Calculated properties

KBaMo6Te6 (P-6, No. 174) by r²SCAN-L → ΔH_mix relative to BaMo3Te3 (P63/m) and KMo3Te3 (P63/m) -5.957 meV per atom